Relaxed structures from a DFT study of the reaction Al(CH3)3* → Al(CH3)2* + CH3* on Al/Sc-terminated Al3Sc(111) precovered with 2.5 acac per nm²

They can include metastable forms and reference structures, such as a clean host or a free molecule. Learned potentials proposed many of the starting structures, and made any amorphous part.

A slab (Al84C25H35O10Sc28), relaxed in rev-vdW-DF2 with the first 56 atoms held:
182
Lattice="15.3199 0 0 -7.66 13.2674 0 0 0 25" pbc="T T F"
Sc 0 0 6
Al 7.66 0 6
Al 2.736 0.948 6
Al 10.396 0.948 6
Sc 5.471 1.895 6
Al 13.131 1.895 6
Al 0.547 2.843 6
Al 8.207 2.843 6
Al 3.283 3.791 6
Sc 10.943 3.791 6
Al -1.641 4.738 6
Al 6.019 4.738 6
Sc 1.094 5.686 6
Al 8.754 5.686 6
Al -3.83 6.634 6
Al 3.83 6.634 6
Al -1.094 7.581 6
Sc 6.566 7.581 6
Al 1.641 8.529 6
Al 9.301 8.529 6
Sc -3.283 9.477 6
Al 4.377 9.477 6
Al -0.547 10.424 6
Al 7.113 10.424 6
Al -5.471 11.372 6
Sc 2.189 11.372 6
Al -2.736 12.32 6
Al 4.924 12.32 6
Al 6.019 0.316 8.364
Al 13.678 0.316 8.364
Al 1.094 1.264 8.364
Sc 8.754 1.264 8.364
Al 3.83 2.211 8.364
Al 11.49 2.211 8.364
Sc -1.094 3.159 8.364
Al 6.566 3.159 8.364
Al 1.641 4.107 8.364
Al 9.301 4.107 8.364
Sc 4.377 5.054 8.364
Al 12.037 5.054 8.364
Al -0.547 6.002 8.364
Al 7.113 6.002 8.364
Al 2.189 6.95 8.364
Sc 9.848 6.95 8.364
Al -2.736 7.897 8.364
Al 4.924 7.897 8.364
Sc 0 8.845 8.364
Al 7.66 8.845 8.364
Al -4.924 9.793 8.364
Al 2.736 9.793 8.364
Al -2.189 10.74 8.364
Sc 5.471 10.74 8.364
Al 0.547 11.688 8.364
Al 8.207 11.688 8.364
Sc -4.377 12.636 8.364
Al 3.283 12.636 8.364
Al 4.39 0.628 10.722
Sc 12.04 0.601 10.694
Al 7.151 1.559 10.705
Al 4.929 3.461 10.7
Al 10.369 5.342 10.717
Al 2.719 5.388 10.717
Sc -2.205 6.289 10.739
Al 0.528 7.258 10.732
Al 5.999 9.136 10.736
Al 1.089 10.08 10.714
Sc 8.752 10.143 10.718
Al 3.84 11.027 10.702
Sc -1.071 11.987 10.741
Al 1.633 12.99 10.749
Al -0.556 1.567 10.836
Sc 2.164 2.534 10.81
Al 9.876 2.522 10.76
Al 12.533 3.478 10.784
Al -0.003 4.402 10.763
Sc 7.627 4.436 10.849
Al 5.428 6.307 10.804
Al 8.224 7.293 10.76
Al -4.389 8.219 10.802
Sc 3.254 8.229 10.751
Al -3.795 11.04 10.752
Al 6.539 11.96 10.836
Al -6.016 12.975 10.794
Al -1.615 9.138 10.876
Al 3.419 3.889 12.938
Al 8.287 2.659 12.994
Al 11.412 6.712 13.035
Sc 2.212 11.332 12.985
Al -5.318 11.422 13.004
Al 10.378 0.884 13.138
Sc 5.586 1.927 13.056
Al 13.063 1.883 13.064
Al -1.667 4.7 13.126
Sc 1.079 5.666 13.108
Al 8.87 5.805 13.067
Al 3.739 6.657 13.127
Al 9.26 8.56 13.134
Al 4.812 12.243 13.112
Al -2.729 12.471 13.072
Al -1.084 7.482 13.202
Sc 6.544 7.514 13.17
Al 7.066 10.27 13.161
Al -0.395 10.459 13.174
Al 0.073 13.237 13.241
Sc 7.666 13.2 13.216
Al 2.895 0.944 13.256
Al 6.004 4.719 13.321
Al 1.579 8.533 13.287
Sc -3.25 9.513 13.316
Al 4.404 9.481 13.295
Al 0.377 2.877 13.374
Sc 10.91 3.804 13.412
O -2.755 7.593 14.299
O 13.398 0.224 14.393
O 0.627 1.496 14.591
O 1.076 4.18 14.635
O -1.623 10.348 14.557
O 7.543 11.471 14.571
O 5.95 3.297 14.667
O 12.492 4.633 14.699
O 6.312 5.992 14.736
C 2.005 1.35 15.107
O 10.071 3.539 15.298
C -3.416 8.495 15.392
H 10.199 7.116 15.503
C 2.022 3.864 15.588
H -5.806 12.503 15.63
C 13.38 0.134 15.764
C 2.465 2.596 15.761
H 2.82 5.851 15.801
C -1.484 9.936 15.857
C 7.199 11.408 15.871
C 6.002 3.351 15.992
C -2.688 4.754 16.012
C 2.074 0.202 16.104
H 11.59 1.268 16.089
H -0.557 4.754 16.136
C 6.211 5.829 16.057
H -1.284 6.368 16.127
H 7.789 9.38 16.059
H 13.092 2.194 16.168
C 10.857 7.716 16.151
H 0.611 10.269 16.199
H 5.209 1.381 16.311
C -2.385 9.031 16.291
C 12.639 1.218 16.435
H 6.966 1.495 16.388
C 2.44 5.024 16.433
H 5.626 7.851 16.427
C 6.373 12.38 16.431
H 3.096 0.128 16.509
H 3.232 2.468 16.529
C 10.408 3.76 16.519
C -1.411 5.34 16.51
C 7.861 10.322 16.631
C -0.367 10.552 16.627
H -0.43 11.653 16.575
C 6.032 2.025 16.668
C 6.086 4.576 16.652
H 10.213 8.437 16.68
H 8.945 10.526 16.728
C 6.312 7.087 16.841
H 7.334 7.497 16.758
H 1.372 0.362 16.943
C 11.63 4.354 16.888
H -4.026 7.041 16.911
H 1.578 5.421 16.996
H 3.228 4.735 17.14
H -2.365 8.723 17.344
H 8.476 3.877 17.418
H 12.661 1.112 17.528
H 9.201 2.263 17.454
H 6.237 12.346 17.514
C 9.424 3.336 17.571
H -1.389 5.363 17.607
H 7.429 10.187 17.631
H 6.065 4.554 17.742
H -0.399 10.233 17.677
H 5.983 2.114 17.761
H 6.085 6.929 17.903
H 11.824 4.494 17.951
H 9.792 3.522 18.588
